Simulation summary

According to r²SCAN ΔSCF on r²SCAN+rVV10 geometries, a surface N atom (bonded to 2 H and Si, and to Hf of the adsorbate; 0.2 Å above the adsorbate-free surface's top heavy atom) beside the adsorbed product of the step N-H* + Hf(NEt2)4 → N-Hf(NEt2)3* + HNEt2 on NH2/NH-terminated β-Si3N4(0001) with 6.0 NH2 nm⁻² and 6.0 NH nm⁻² (adsorption density 0.67 nm⁻²) (remark: its lab check passed, but had no case like this; the product may have lower forms) has an E_B(N 1s) (adsorbate-free surface E_vac = 0, calibrated to one experimental line) of 402.52 eV, a N 1s core-level shift with respect to the substrate line of 2.10 eV, a ΔBE_initial(N 1s) vs. substrate peak of 1.47 eV and a core-hole screening contribution to the N 1s BE shift relative to the substrate signal of 0.63 eV.
According to PBEsol ΔSCF on r²SCAN+rVV10 geometries, an N atom (in C6H19GaHfN3O2; bonded to 2 C and Hf; one of 3 alike) of the adsorbed product of the step Ga-O-H* + Hf(NMe2)4 → Ga-O-Hf(NMe2)3* + HNMe2 (earlier: GaMe3 binds at O-H and loses Me as CH4, then H2O replaces the grafted group's Me with OH, releasing CH4 (twice)) on α-cristobalite SiO2 (101) with silanol number α_OH = 4.9 nm⁻² (single silanols) (adsorption density 0.61 nm⁻²) (remark: its lab check passed, but had no case like this; the product may have lower forms) has an E_B(N 1s) (adsorbate-free surface E_vac = 0, calibrated to one experimental line) of 403.45 eV.